* initially bare Al(100), then modified (added O: 3.1 per nm²), recoil ejection of O from the surface, kick along the outward normal to the O atom, which has 3 O-Al bonds to the surface and is outermost, 1.27 nm² cell at 0 K, one trajectory after a recoil of 10.07 eV: r²SCAN molecular dynamics displacement of O along the outward surface normal after 4.98 fs 0.54 angstrom, displacement of O along the outward surface normal after 10.54 fs 1.07 angstrom, displacement of O along the outward surface normal after 16.14 fs 1.51 angstrom, displacement of O along the outward surface normal after 24.48 fs 2.04 angstrom, displacement of O along the outward surface normal after 34.44 fs 2.57 angstrom, displacement of O along the outward surface normal after 44.01 fs 3.00 angstrom
* bare bixbyite Y2O3(111), recoil ejection of O from the surface, kick 25° from the outward normal at a random open azimuth to the O atom, which has 3 O-Y bonds to the surface and is outermost, 1.94 nm² cell at 0 K, one trajectory after a recoil of 12.43 eV: r²SCAN molecular dynamics displacement of O along the outward surface normal after 5.22 fs 0.57 angstrom, displacement of O along the outward surface normal after 10.07 fs 1.05 angstrom, displacement of O along the outward surface normal after 15.52 fs 1.51 angstrom, displacement of O along the outward surface normal after 22.82 fs 2.02 angstrom, displacement of O along the outward surface normal after 30.88 fs 2.50 angstrom, displacement of O along the outward surface normal after 40.75 fs 3.01 angstrom